Calculated properties

NaCl-type SnSe(110) slab, film thickness 6.3 Å | PET-OMAD-S (machine-learned potential) | surface energy γ 0.6 J m⁻²
Ge1 N2 O1 Si1(001) slab [P21, No. 4], film thickness 9.6 Å | WC (remark: doubtful: it includes the strain energy of another functional's geometry) | surface energy γ 1.6 J m⁻²
Ga1 N3 Sc2(001) slab [I4/mmm, No. 139], film thickness 13.2 Å | BLYP (remark: doubtful: it includes the strain energy of another functional's geometry) | surface energy γ 0.6 J m⁻²
TaWMo [P3m1], (11-20) surface, 11.3 Å film | PBE | surface energy γ 2.9 J m⁻²
rutile GeO2 [P42/mnm], (100) surface, 8.9 Å film | LDA (remark: doubtful: it includes the strain energy of another functional's geometry) | surface energy γ 1.4 J m⁻²
Co1 Cu1 Ge2 Hf2(11-20) slab [R3m, No. 160], film thickness 4.1 Å | r2SCAN (remark: doubtful: it includes the strain energy of another functional's geometry) | surface energy γ 2.0 J m⁻²
C3 Nb2 Ta1(001) slab [I4/mmm, No. 139], film thickness 20.0 Å | PBE (remark: doubtful: it includes the strain energy of another functional's geometry) | surface energy γ 1.4 J m⁻²
Pt1 Zn1(001) slab [P213, No. 198], film thickness 7.3 Å | PBEsol | surface energy γ 1.5 J m⁻²
ordered AlAs0.5Sb0.5(11-20) slab [R3m, No. 160], film thickness 8.5 Å | LAK (remark: doubtful: it includes the strain energy of another functional's geometry) | surface energy γ 0.7 J m⁻²
orthorhombic Ti3Sn(001) slab, film thickness 9.5 Å | PW91 (remark: doubtful: it includes the strain energy of another functional's geometry) | surface energy γ 1.6 J m⁻²
ordered Cs0.5Na0.5Cl(11-20) slab [R-3m, No. 166], film thickness 6.7 Å | PBE | surface energy γ 0.2 J m⁻²
F4 Ga1 Rb1(100) slab [I-4m2, No. 119], film thickness 3.7 Å | LDA | surface energy γ 0.2 J m⁻²
theta-Al2O3 [C2/m], (100) surface, 17.2 Å film | PBEsol | surface energy γ 0.8 J m⁻² [expt.: Al2O3 (phase not stated): mean surface energy = 0.905 J/m² (polycrystal)]
Ag1 Co1(10-10) slab [P63/mmc, No. 194], film thickness 9.2 Å | EAM (force field) | surface energy γ 1.0 J m⁻²
Pt1 Sn3 Te8(10-10) slab [P-3m1, No. 164], film thickness 7.4 Å | PBEsol (remark: doubtful: it includes the strain energy of another functional's geometry) | surface energy γ 0.4 J m⁻²
Pt1 Se1 Te1(11-20) slab [P3m1, No. 156], film thickness 3.9 Å | PBEsol (remark: doubtful: it includes the strain energy of another functional's geometry) | surface energy γ 0.6 J m⁻²